Task: estimate the ωB97M-V//ωB97X-D3(BJ) result for the fragmentation of gaseous RuF2Cl⁺ to RuFCl⁺ and a neutral F atom (remark: not checked against measurements; a ground state's spin is unsure).
Answer: dissociation energy D_0 3.00 eV

Task: estimate the ωB97M-V//ωB97X-D3(BJ) result for the gas-phase dissociation GaMe2(vinyl)⁺ → GaMe2⁺ + C2H3 (remark: not checked against measurements).
Answer: dissociation energy D_0 0.85 eV

Task: estimate the ωB97M-V//ωB97X-D3(BJ) result for the gas-phase dissociation PhPO3H2⁺ → C6H6O2P⁺ (SMILES O=[P](O)c1ccccc1) + OH (parent molecule: phenylphosphonic acid) (remark: not checked against measurements).
Answer: dissociation energy D_0 2.71 eV

Task: estimate the ωB97M-V//ωB97X-D3(BJ) result for the gas-phase dissociation Sn(tBu)(NMe2)3⁺ → Sn(tBu)(NMe2)2 + NMe2⁺ (remark: not checked against measurements; a ground state's spin is unsure; the ion is taken intact, though it has a lower isomer).
Answer: dissociation energy D_0 4.42 eV